DFT results

Q: What does GAM give for RuNb<sub>8</sub>(101) surface in #139 (6.1 Å film) (remark: doubtful: it includes the strain energy of another functional's geometry)?
A: The surface energy is 3.2 J/m².

Q: What does r2SCAN give for AuPtHf<sub>2</sub>(010) surface in #11 (8.7 Å film)?
A: The surface energy is 2.0 J/m².

Task: estimate the r2SCAN result for PtY<sub>3</sub>(001) surface in #62 (16.1 Å film).
Answer: surface energy 1.2 J/m²

Task: estimate the r2SCAN result for the (0001) surface of Ni3Sn-type La3Al in P63/mmc (8.1 Å film).
Answer: surface energy 0.9 J/m²

Task: estimate the PBEsol result for GaNiZr(10-10) surface in #189 (11.8 Å film).
Answer: surface energy 2.3 J/m²

Q: What does LDA give for the (100) surface of Ga3Al2P5 in C2 (17.2 Å film) (remark: doubtful: it includes the strain energy of another functional's geometry)?
A: The surface energy is 1.5 J/m².

Q: What does SevenNet-0 (machine-learned potential) give for Sc<sub>2</sub>N(11-20) surface in #166 (9.6 Å film)?
A: The surface energy is 1.5 J/m².

Q: What does HSE03 give for the (100) surface of Ba2ScO4 in I4/mmm (10.3 Å film) (remark: doubtful: it includes the strain energy of another functional's geometry)?
A: The surface energy is 0.7 J/m².

Task: estimate the vdW-DF result for the (110) surface of CaLaInGa in F-43m (5.3 Å film) (remark: doubtful: it includes the strain energy of another functional's geometry).
Answer: surface energy 0.8 J/m²

Task: estimate the MS-B86bl result for AlZn<sub>3</sub>Sc<sub>2</sub>(10-10) surface in #194 (4.5 Å film) (remark: doubtful: it includes the strain energy of another functional's geometry).
Answer: surface energy 1.3 J/m²

Task: estimate the SevenNet-0 (machine-learned potential) result for the (11-20) surface of Ti3WRu4 in R-3m (8.6 Å film).
Answer: surface energy 1.6 J/m²

Task: estimate the PBEsol result for TbNaS<sub>2</sub>(11-20) surface in #166 (4.0 Å film).
Answer: surface energy 0.8 J/m²